First-principles data

Within optB88-vdW//rev-vdW-DF2, the reaction CH3C(CH2)C(CH3)CH2O* + O* → CH3C(CH2)C(CH3)CHO* + OH* on the Ru(10-15) surface (remark: the same calculation in rev-vdW-DF2 missed its lab check) is found to have a barrier height from the separately adsorbed reactants of 1.83 eV.
Within r2SCAN+rVV10, CO on Si0.5Ge0.5(100)-(2×1):Cl, one Cl on every dimer atom (associative (non-dissociative) adsorption at 0.82 nm⁻²) (remark: one random arrangement of the alloy) is found to have a surface preparation energy (distortion to the adsorption geometry) of 0.00 eV, a deformation energy of the adsorbate of 0.00 eV, an interaction energy of the strained adsorbate and surface in the distortion/interaction analysis of -0.10 eV, a ΔE_c,nl on adsorption (nonlocal dispersion term) of -0.07 eV, a ΔZPE_ads of 0.01 eV and a maximum adsorbate vibrational wavenumber (harmonic approximation) of 2190 cm-1.
one Na atom on free-standing monolayer h-BN with a four-atom hole (one N and its three neighbours) whose 6 rim atoms are replaced by O (where it lands) was studied in r2SCAN+rVV10, where its q_Bader(Na) equals 0.82 e, its Hirshfeld-partitioned spin magnetization on Na equals 0.24 Bohr magnetons, its spin moment of the whole cell (N↑ − N↓) equals 1 Bohr magnetons, its minimum Na–O separation equals 2.54 Å and its minimum Na–B separation equals 2.95 Å.
gaseous BCl2(NEt2)⁺ (doublet, cation of: dichloro(diethylamino)borane) was studied in ωB97X-D3(BJ), where its center–ligand internuclear distance R(B–Cl) equals 1.714 Å, its B–N distance equals 1.515 Å, its angle subtended at B by two Cl atoms equals 123 deg and its ∠Cl–B–N equals 118 deg.
An In atom (with a share of the trapped electrons; neighbours O at 2.07, 2.11 and 2.12 Å; nearest metal In at 2.77 Å; 1.46 Å from the defect) at an O vacancy (charge 0; the missing O was bonded to 3 In and 1 Zn; nearest metals In at 1.5 Å, In at 2.0 Å, Zn at 2.8 Å, In at 2.8 Å and In at 3.3 Å) in low-density a-InGaZnO4 model with ρ = 5.24 g·cm⁻³ was studied in HSE06 on r2SCAN geometries (remark: such values missed their lab check, which had only other elements; a learned potential made the glass), where its ¹¹⁵In NMR quadrupolar coupling parameter C_Q equals 265 MHz and its η (EFG) equals 0.30.
the aqueous half-reaction [RuOF4(HF)] + 2 e⁻ ⇌ [RuF5(OH)]²⁻ was studied in ωB97M-V/SMD//B3LYP-D4 with no outer waters and a literature proton hydration energy (remark: this method missed its lab check; the method's mean absolute error on like measurements is 0.49 V), where its standard electrode potential vs SHE equals 2.40 V.
Within GGA-PBEsol, the band of the symmetric Si-Cl stretch of Cl bonded to Si (one mode per cell) at the reacting site after the step SiH2Cl2(g) → SiHCl2* + H* (at two bonded surface atoms (bare Ge and bare Ge)) on otherwise H-terminated Si(110) (1.3 nm² surface cell) (remark: not checked against measurements; the product may have lower forms; rough, from few k-points) is found to have an in-plane infrared intensity I_x + I_y per cell of 1.4 km/mol.
the 180° (100) domain wall of tetragonal PbTi0.500Zr0.500O3 (one random 180-site configuration) was studied in r2SCAN+rVV10, where its mean bond distance around Pb atoms in the domain interior equals 2.705 Å, its mean bond distance around Ti atoms in the domain interior equals 1.975 Å, its mean bond distance around Zr atoms in the domain interior equals 2.102 Å, its mean Pb bond length at the domain wall equals 2.797 Å, its mean Ti bond length at the domain wall equals 1.993 Å and its mean Zr bond length at the domain wall equals 2.106 Å.
V_O in a-In-Ga-O (In:Ga = 1:1) (simulation cell of 180 atoms, sample ID 7) was studied in HISS + transition-state theory with r2SCAN prefactors (remark: a learned potential made the glass; not checked against measurements; corrected for the glass's own relaxation), where its log10 diffusion coefficient (cm²/s) of the defect with charge +2 at T = 100 °C equals -23.4, its log10 diffusion coefficient (cm²/s) of the defect with charge +2 at T = 200 °C equals -19.0, its log10 diffusion coefficient (cm²/s) of the defect with charge +2 at T = 300 °C equals -16.2 and its log10 diffusion coefficient (cm²/s) of the defect with charge +2 at T = 400 °C equals -14.3.
Within r2SCAN+rVV10, the 8-formula-unit anatase TiO2 cell containing 1 substitutional Nd_Ti and 1 interstitial H_i (stress-free P1 structure, lowest-energy arrangement identified, parent anatase axes, a ≤ b) (remark: not checked against measurements; includes local shifts around the defects) is found to have a mean Ti polar displacement ⟨u_a⟩ of 0.039 Å, an average polar shift of Ti in the b direction of 0.031 Å and a mean polar off-centring of titanium along the c axis of 0.053 Å.
hydrolysis of the Si–Si bond in the SiGe cluster model SiH2(OH)-Si(SiH3)(GeH3)2 in aqueous solution (alternative associative route rather than the lowest found, in neat water with 3 additional explicit waters) was studied in ωB97M-V/SMD//B3LYP-D4 (remark: this method missed its lab check), where its effective activation Gibbs energy at 25 °C (maximum rise above the lowest preceding minimum, reactants included) equals 88.3 kJ/mol.
Within r2SCAN+rVV10 with HSE06 band edges + a polaron self-interaction correction, Hf on Al's site in AlSb (F-43m) (remark: a charge may not be stable; such peaks were too low in GaN; this method missed its lab check on levels) is found to have an emission maximum assuming radiative hole capture by a center of charge 0 of 1.04 eV.
gaseous MoO2(NEt2) (name: (diethylamido)dioxomolybdenum) was studied in ωB97M-V//ωB97X-D3(BJ), where its Mo(4d) character of the hole left by vertical ionisation equals 59 %, its Mo(5s) character of the hole left by vertical ionisation equals 19 %, its O(2p) character of the hole left by vertical ionisation equals 16 %, its contribution from outside the free atoms' occupied shells to the orbital emptied by vertical ionisation equals 5 % and its root-mean-square (RMS) radius of the orbital from which the electron is removed in vertical ionization equals 1.4 Å.
gaseous [(LiH)2]⁻ (doublet, rearranged, anion of: lithium hydride dimer) was studied in ωB97X-D3(BJ) (remark: the ion is at best metastable), where its lowest net atomic charge on Li from Hirshfeld population analysis equals -0.29 e, its highest Hirshfeld charge on any Li atom equals 0.13 e, its lowest net atomic charge on H from Hirshfeld population analysis equals -0.45 e, its highest Hirshfeld charge on any H atom equals -0.38 e, its lowest Hirshfeld spin population on a single Li atom equals 0.03 and its highest Li Hirshfeld spin population equals 0.95.
Within r²SCAN, Ti segregated at the Σ5 (310)[001] symmetric tilt grain boundary in bcc Mo (X_Mo substitutional at the GB, distance to GB plane 1.2 Å, one X atom per 0.78 nm²) (remark: this method missed its lab check) is found to have an E_seg vs. substitutional solute in bulk Mo (E_seg < 0: segregation favored) of 0.13 eV.
A Si atom (in Cl3Si; bonded to 3 Cl, and to Cu of the surface) of reacted SiCl4 (split into Cl3Si (on Cu) and Cl (on Cu)) on bare (111)-oriented copper surface (adsorbate coverage of 1.14 per nm²) was studied in r2SCAN on r2SCAN+rVV10 geometries (remark: other products may be lower), where its ground-state Bader charge of Si equals 2.01 e, its Bader charge on core-ionised Si, counting the hole's positive charge equals 1.34 e and its adsorbate's uptake of Bader electrons in response to core ionisation (overstates the charge transfer) equals 0.95.
Within transition-state theory on r2SCAN+rVV10 (no better than guessing on published processes), the initial uptake of tricarbonyl(trimethylenemethane)ruthenium after the inhibitor butanethiol (100 Pa; a full layer wherever it stays) on bare Pt(111) vs. a-SiO2 (4.1 OH/nm²) (gas-phase precursor at a pressure of 10 Pa) (remark: this method missed its lab check on sticking probabilities; first steps on ideal surfaces, not a film's selectivity; one patch of a glass that a learned potential made; the reference surface relaxed to a lower form; the slab has a lower form; this approach missed its lab check on selectivity; uptake on Pt(111) may be too low) is found to have a log10 of the uptake rate ratio of Pt(111) to SiO2 at 150 °C of -38.4.
Within B2GP-PLYP-D3(BJ)//ωB97X-D3(BJ), the gas-phase dissociative electron attachment e⁻ + TiMe4 → TiMe3⁻ + CH3 (remark: not checked against measurements; a ground state's spin is unsure) is found to have a 0 K thermochemical limit for the reaction of 2.28 eV.
A P_Si-H_i pair in α-quartz SiO2 (P3_221, #154) (charge +1, spin 1/2, about C1 symmetry, nucleus: H with 1 O at 0.96 Å, part of the defect, 3.22 Å from the atom with the most spin) was studied in r2SCAN on HSE06 geometries (remark: this charge is never the stable one), where its isotropic hyperfine constant a of the ¹H nucleus equals 0.01 MHz, its electron–nuclear dipolar coupling A_dip of ¹H (A∥ = A_iso + 2A_dip) equals 1.31 MHz and its integrated spin magnetization in the atom's Voronoi volume equals 0.001 electrons.
Within ωB97M-V/C-PCM//B3LYP-D4, the HF2⁻-induced splitting of the Ti–O bond in a water-solvated titanium silicate cluster (Ti(OH)3-OSi(OH)3) (3 added explicit waters, c(etchant) = 1 mol/L, via initial addition of the new group to the metal) (remark: this method missed its lab check; includes the metal's uptake of water; the metal may hold too few waters; forms with a further bridge, which can be much lower, were left out) is found to have a ΔG of INT3 vs. separated reactants (bond intact, new ligand other than H2O on the metal, 25 °C) of -31.4 kJ/mol, a ΔG(TS4) vs. separated reactants (Ti–O cleavage, 25 °C) of -22.3 kJ/mol and a Gibbs free energy change from the separated reactants to the product complex at 25 °C of -46.9 kJ/mol.
Within r2SCAN+rVV10, the 180° DW on (11-20) in wurtzite-type MgS (armchair 180° wall, a-lattice strained biaxially by -3%, ⊥ P_s) is found to have a mean bond distance around Mg atoms in the domain interior of 2.419 Å, a mean Mg bond length at the domain wall of 2.412 Å and a Mg mean bond length (moving domain wall, transition state) of 2.405 Å.
Within scalar-relativistic Hartree-Fock, a two-atom system of uncharged Ge and Re in free space (head-on impact, CM-frame energies, lowest electronic state obtained) (remark: not checked against measurements) is found to have an internuclear separation at closest approach for E = 300 eV of 0.895 Å, an internuclear separation at closest approach for E = 1000 eV of 0.666 Å and an internuclear separation at closest approach for E = 3000 eV of 0.4922 Å.
Ge on Zr's site next to interstitial F in monoclinic ZrO2 (P21/c) (charge -3, atom: F with 3 Zr at 2.20 to 2.65 Å and 6 O at 2.32 to 2.75 Å, part of the defect) was studied in r²SCAN, where its ground-state Bader charge of F equals -0.81 e.
SiH2(NEt2)2 adsorbed on amorphous HfO2 with 6.7 OH per nm² (coverage 0.42 per nm², intact) was studied in RPBE-D3//r2SCAN+rVV10 (remark: not checked against measurements; one small patch, and a learned potential made the glass), where its adsorption energy (negative if bound) equals -1.33 eV.
Within r²SCAN, a freestanding nanowire (growth direction [110], diameter 0.98 nm) of cubic RuAl (Pm-3m, #221) (periodic Al12Ru12 cell of 24 atoms, current parallel to the wire, at 300 K) (remark: not checked against measurements; magnetic here, unlike the bulk, perhaps spuriously) is found to have a conductance in the ballistic limit (Fermi energy shifted by -0.2 eV) of 4.95 G₀, a conductance in the ballistic limit (Fermi energy shifted by -0.1 eV) of 6.57 G₀, a conductance in the ballistic limit (Fermi energy shifted by +0.1 eV) of 7.09 G₀ and a conductance in the ballistic limit (Fermi energy shifted by +0.2 eV) of 8.13 G₀.
acac* + NH3* → Hacac* + NH2* on Ni(111) (Hacac: acetylacetone (enol), acac: acetylacetonate) was studied in rev-vdW-DF2, where its nitrogen-hydrogen distance in the activated complex (bond being broken) equals 1.49 Å, its O-H bond length in the transition state (forming bond) equals 1.10 Å, its magnitude of the TS imaginary frequency with the slab atoms held fixed equals 370 cm-1, its net Bader charge on the adsorbate in the activated complex equals -0.92 e and its zero-point energy correction to the forward activation energy equals -0.14 eV.
L10 CuAu (relaxed using the r2SCAN functional) was studied in r²SCAN (remark: the lattice has imaginary phonons at 295 K in one or more functionals), where its average Fermi velocity equals 12.4 ×10⁵ m/s.
Within ωB97M-V/SMD//B3LYP-D4, the aqueous cleavage of the Si-O bond of SiF2-O in the ring SiF2O(SiH2O)2 (a cluster model of strained SiO2) by HF (3 further explicit waters, etchant at 1 mol/L, associative path) (remark: this method missed its lab check; the change with temperature is unreliable) is found to have an effective activation Gibbs energy at 80 °C (maximum rise above the lowest preceding minimum, reactants included) of 50.9 kJ/mol and a log10 of the reaction rate per bond in 1/s from the Eyring equation at 80 °C with 1 M etchant of 5.3.
Within ωB97X-D3(BJ), gaseous GaMeF2 (name: difluoro(methyl)gallium) is found to have a zero-point vibrational energy of 1.101 eV, a lowest normal-mode frequency (harmonic) of 72 cm-1 and a highest vibrational frequency in the harmonic approximation of 3185 cm-1.
Within ωB97M-V/SMD//B3LYP-D4, aqueous Si(OSi(OH)3)F2-OSi(OH)3 (prior to attack on the bond marked by the dash) is found to have a Si-O Wiberg bond order (bond to the leaving group) of 0.76, an IAO charge on the central Si atom of 2.10 e, an IAO partial charge of the leaving oxygen atom of -1.02 e, an ε_HOMO of -11.694 eV and a LUMO energy (may be a diffuse state) of 0.412 eV.
Within r2SCAN-D4//ωB97X-D3(BJ), the gas-phase dissociation CH3C≡CH → CH3CC + H (parent molecule: propyne) (remark: not checked against measurements) is found to have a bond dissociation energy D_0 of 5.56 eV.
The model's 3 Al atoms bonded to eight Ti and one O in the electrode in a stack of amorphous HfO2 between Ti3AlC(001) electrodes was studied in PBEsol on r2SCAN geometries (remark: atoms' shifts narrowly missed their lab check; one small model of the interface; the stack's own moments are left out; the frozen core made Al's shifts 12% off in test molecules), where its average Al 2p core-level shift in the initial-state approximation, relative to the mean binding energy inside the electrode equals 0.48 eV, its lowest Al 2p binding energy shift without final-state screening, with zero at the mean line in the electrode interior equals 0.35 eV and its maximum initial-state Al 2p core-level shift relative to the mean line inside the electrode equals 0.59 eV.